Simulation summary

| formula | system | theory | computed minimum direct band gap [eV] |
|---|---|---|---|
| Zr₂SnPtSe₈ | two-dimensional (2D) nanosheet, on the lattice of Zr2SnPtS8 | revPBE | 0.275 |